## In2SbBr, sheet, on the lattice of In2SbCl
vdW-DF-C09 results
remark: doubtful
ionisation energy: 4.08 eV

## GaS, 2D slab
PBE results
ionisation energy: 6.11 eV

## SSeW, 2D slab
PBEsol results
remark: doubtful
ionisation energy: 5.11 eV

## Bi2GeTe4, 2D slab, in-plane εxx = εyy = -1%
vdW-DF-cx results
remark: doubtful
ionisation energy: 5.23 eV

## GaTe, 2D slab, in-plane εxx = εyy = +2.4%
HSE06 results
remark: doubtful: the step to a band edge, which was taken from another method's bands, may not hold here
ionisation energy: 5.69 eV

## SnSiS2Se2, sheet, +6% biaxial strain in its plane
r2SCAN results
remark: doubtful
ionisation energy: 6.85 eV

## PtS4Se2Sn2, 2D slab
PBE results
ionisation energy: 6.27 eV

## SnGeSe2, sheet, +1% uniaxial strain along a shortest lattice vector
rev-vdW-DF2 results
remark: doubtful: the k-points may have missed a band edge, or a crossing of bands
ionisation energy: 4.99 eV

## ZrSSe, sheet
PBEsol results
ionisation energy: 6.53 eV

## ordered AlTe0.25S0.25Se0.5, 2D slab
PBEsol results
remark: doubtful
ionisation energy: 5.44 eV

## S6Sn2Zr, 2D slab
PBEsol results
ionisation energy: 6.79 eV

## BrGe2P, 2D slab
HSE06@PBE results
ionisation energy: 5.77 eV